With LAK, we obtain for Mo2TeSSe2 in R3m (2 + 2 superlattice) (remark: doubtful: it includes the strain energy of another functional's geometry) a formation enthalpy of -0.54 eV/atom.
With r2SCAN, we obtain for ordered AgIn0.5Ga0.5Se2 in P2221 (superlattice with a 2 + 2 repeat) a formation enthalpy of -0.54 eV/atom.